Simulation summary

Formula	Space group	System	Method	Remark	Result
Ga2Al3As4P	R3m	-	PET-OMat-S (machine-learned potential)	-	elastic stiffness c44 36.33 GPa; Poisson's ratio (Voigt–Reuss–Hill average) 0.245; empirically estimated Vickers hardness 6.192 GPa; aggregate compressional wave velocity V_P 5.530 km s⁻¹; aggregate shear-wave velocity V_S 3.215 km s⁻¹; Debye characteristic temperature from elastic data 373.1 K
tetragonal CuGdOSe	#129	+1.5% axial strain in the [100] direction	PBEsol+SOC	-	net magnetic moment μ 1.74 Bohr magnetons per atom
triclinic PdS₂Cl₆	#2	under 1 GPa	HSE06+D3	-	calculated E_g 3.00 eV
rhombohedral Co₃CrTa₂	#166	-	SevenNet-0 (machine-learned potential)	-	elastic stiffness c44 39.48 GPa; ω_max(Γ) of the simulation cell 288.2 1/cm; Poisson's ratio (Voigt–Reuss–Hill average) 0.383; aggregate compressional wave velocity V_P 4.712 km s⁻¹; aggregate shear-wave velocity V_S 2.055 km s⁻¹; Debye characteristic temperature from elastic data 294.4 K
monoclinic Sr₂H₄SeS₃	#8	-3% axial strain in the [001] direction	r2SCAN+D3(BJ)	-	minimum optical phonon frequency ω_min at the Γ point (imaginary modes negative) 32.07 1/cm
Ag2TeI4	I4/m	-	AM05	-	elastic stiffness c13 1.92 GPa; elastic stiffness c33 14.97 GPa; elastic stiffness c44 4.15 GPa; Poisson's ratio (Voigt–Reuss–Hill average) -0.038; aggregate compressional wave velocity V_P 1.280 km s⁻¹; aggregate shear-wave velocity V_S 0.921 km s⁻¹
cubic Ni₂ZrMg	#225	+0.75% shear deformation between [001] and [110]	DFT (PBEsol)	-	electronic DOS in a window of about ±0.2 eV centered on the Fermi energy 0.707 states/eV per atom; Fermi-surface average of v_F 4.582 10⁵ m/s; ΔE vs. the undeformed cell 0.190 meV/atom; τ_shear 0.528 GPa
tetragonal CdCu₂GeSe₄	-	-	PET-OMat-S+D3(BJ) (machine-learned potential)	-	cell volume per atom 22.9 Å³/atom
rhombohedral AlInPdBa	#160	-	PET-OMat-S (machine-learned potential)	-	minimum optical phonon frequency ω_min at the Γ point (imaginary modes negative) 65.44 1/cm
orthorhombic AlGaP₂	#25	-	PET-OMAD-S (machine-learned potential)	-	G_VRH 43.53 GPa; Hill-averaged Young's modulus 110.6 GPa; Poisson's ratio (Voigt–Reuss–Hill average) 0.271; empirically estimated Vickers hardness 6.573 GPa; aggregate compressional wave velocity V_P 6.533 km s⁻¹; aggregate shear-wave velocity V_S 3.662 km s⁻¹
tetragonal ZnPd₂V	#123	-	DFT (PBEsol)	-	ρ × λ (directional average) 10.11 10⁻¹⁶ Ω m²; ρλ perpendicular to the c-axis 10.09 10⁻¹⁶ Ω m²; (ρλ)_c 10.14 10⁻¹⁶ Ω m²; Poisson's ratio (Voigt–Reuss–Hill average) 0.303; aggregate compressional wave velocity V_P 5.541 km s⁻¹; aggregate shear-wave velocity V_S 2.943 km s⁻¹
monoclinic Bi₂SrO₄	#12	(100) in-plane biaxial strain of +0.75%	r2SCAN+D3(BJ)	without LO-TO splitting	highest phonon wavenumber at q = 0 (without LO–TO splitting) 682 1/cm
tetragonal V₂BaP₂	#139	-	hybrid DFT (HSE06)	-	E_f -0.98 eV/atom
MnGe	P213	-	DFT (PBEsol)	-	cell volume per atom 12.8 Å³/atom
trigonal MoZrS₃Te	#156	-	MS2	-	calculated E_g 0.00 eV
monoclinic SnCaK₂GeS₄	#8	-	DFT (r2SCAN)	-	total (electronic + ionic) dielectric constant 25.6